Simulation summary

We ran r2SCAN meta-GGA on the (001) surface of monoclinic HfZrCoAs (No. 11) (14.0-Å-thick slab) and found that its surface energy is 1.85 J m-2. We ran HSE06 hybrid DFT on the (100) surface of tetragonal MgMnSi (No. 129) (7.6-Å-thick slab) (remark: doubtful: it includes the strain energy of another functional's geometry) and found that its surface energy is 1.20 J m-2. When the (100) surface of tetragonal FeRhNi2 (No. 139) (8.9-Å-thick slab) is calculated with HSE06 hybrid DFT (remark: doubtful: it includes the strain energy of another functional's geometry), the surface energy is 2.17 J m-2. We ran PET-OMat-S (machine-learned potential) on the (100) surface of tetragonal Nb5Pd2 (No. 139) (8.2-Å-thick slab) and found that its surface energy is 2.19 J m-2.